Compound	Case	Theory	Remark	Result
near-interfacial V_O defect with one H atom added, a-Al2O3 on a-InGaZn4O7	distance from interface 1 into the amorphous InGaZn4O7: 6.4 Å	DFT-HSE06	one site in one model; the passivant doesn't stay bonded at the defect; this method missed its lab check	isotropic In-115 hyperfine coupling of the atom with the most spin (charge state +2) 3435.3 MHz
near-interfacial V_O defect containing 2 added H atoms, a-Al2O3 on a-In3GaZn2O8	distance from interface 1 into the amorphous In3GaZn2O8: 2.6 Å	DFT-HSE06	one site in one model; the passivant doesn't stay bonded at the defect; this method missed its lab check	isotropic In-115 hyperfine coupling of the atom with the most spin (charge state +3) 6928.7 MHz
near-interfacial V_O in model 2 of an amorphous SiO2/InGaZnO4 bilayer, both layers amorphous	5.5 Å deep in the a-InGaZnO4 layer measured from interface 2, bonded to 3 Ga and 1 In	DFT-HSE06	one site in one model; this method missed its lab check	isotropic In-115 hyperfine coupling of the atom with the most spin (charge state +1) 7213.0 MHz
an O vacancy with Mg in place of Hf beside it near the interface of amorphous HfO2 on amorphous InGaZnO4	0.0 Å into the amorphous HfO2 from interface 1	DFT-HSE06	one site in one model; this method missed its lab check	isotropic In-115 hyperfine coupling of the atom with the most spin (charge state -1) 6910.1 MHz
vacant O site near the boundary between non-crystalline HfO2 and non-crystalline In3GaZn2O8	2.0 Å deep in the a-HfO2 layer measured from interface 1, bonded to 2 Hf and 1 Zn	DFT-HSE06	one site in one model; the carrier is trapped on other atoms nearby; this method missed its lab check	isotropic In-115 hyperfine coupling of the atom with the most spin (charge state +1) 4739.3 MHz
an O vacancy near the interface of amorphous HfO2 on amorphous InGaZn4O7	0.9 Å into the amorphous InGaZn4O7 from interface 2, at a site bonded to 1 Hf + 1 In + 2 Zn	DFT-HSE06	one site in one model; this method missed its lab check	isotropic In-115 hyperfine coupling of the atom with the most spin (charge state +1) 1884.0 MHz
near-interfacial V_O defect with one H atom added, a-Al2O3 on a-InGa3Zn2O8	distance from interface 1 into the amorphous InGa3Zn2O8: 4.9 Å	DFT-HSE06	one site in one model; the passivant doesn't stay bonded at the defect; this method missed its lab check	isotropic In-115 hyperfine coupling of the atom with the most spin (charge state +2) 6140.0 MHz